According to HSE06, ordered Ga0.75Al0.25N [Pmn21] has a formation energy of -0.80 eV per atom. At the r2SCAN+rVV10 level, MgPdSb2 [P63mc] (no spin) shows a formation energy of -0.31 eV per atom. According to r2SCAN, PdInF5 [P21/c] has a formation energy of -2.15 eV per atom. According to r2SCAN, KAuO2 (potassium aurate(III)) [Pmna] has a formation energy of -0.82 eV per atom. According to r2SCAN, Sr4Y4(P2Se6)Se8 [P-1] has a formation energy of -1.73 eV per atom. According to r2SCAN, Y3InN4 [Pmn21] has a formation energy of -1.47 eV per atom. At the r2SCAN+rVV10 level, Na2CdGeS4 [Pc] (no spin) shows a formation energy of -0.93 eV per atom. According to r2SCAN+rVV10, Sc3AsSe6 [P63/mcm] has a formation energy of -1.40 eV per atom. At the r2SCAN level, Sr8Mo6O21 [R3] (no spin) shows a formation energy of -2.63 eV per atom. At the r2SCAN+rVV10 level, WNF [P21/c] shows a formation energy of -1.48 eV per atom. At the r2SCAN level, YInN2 [Pmn21] shows a formation energy of -1.00 eV per atom. At the r2SCAN+rVV10 level, ZrRuF8 [P-1] (no spin) shows a formation energy of -2.90 eV per atom. According to r2SCAN, Sc8Ti10N21 [Cm] has a formation energy of -1.86 eV per atom. At the r2SCAN level, ordered TiGe0.25Si1.75 [I212121] shows a formation energy of -0.50 eV per atom. According to r2SCAN+rVV10, CoNi2P [P-4] has a formation energy of -0.38 eV per atom. At the r2SCAN level, TiNbNi2 [Pm] (no spin) shows a formation energy of -0.30 eV per atom. According to PBEsol, Ba2CoN [I4/mcm] has a formation energy of -0.44 eV per atom. According to r2SCAN+rVV10, NiCoTe3 [P2/m] has a formation energy of -0.20 eV per atom. According to PBEsol, Ni4Cu [R-3m] has a formation energy of 0.01 eV per atom. According to r2SCAN, Fe2CoCu [Fm-3m] has a formation energy of 0.04 eV per atom. According to r2SCAN+U+rVV10, Cu7Ni2H6Si12CO38 [P-1] has a formation energy of -2.13 eV per atom. At the r2SCAN level, KNi5Cu3 [P3] shows a formation energy of 0.06 eV per atom. According to r2SCAN+rVV10, Ti2MoAs5 [C2/m] has a formation energy of -0.55 eV per atom. At the r2SCAN level, TiW2B4 [Immm] shows a formation energy of -0.69 eV per atom.